DFT results

| Compound | System | Functional | Remark | Ionization potential [eV] |
|---|---|---|---|---|
| Zr₃Se₅S | nanosheet, on the lattice of Sn3Se5S | HSE03 | - | 6.3 |
| GaInSSe | nanosheet, +4.8% uniaxial strain in its plane, at right angles to a shortest lattice vector | DFT (PBE) | doubtful | 6.1 |
| SnCdCl₄ | nanosheet | r2SCAN meta-GGA | - | 7.0 |
| AgCuI2 | sheet | PBE+D3(BJ) | - | 5.1 |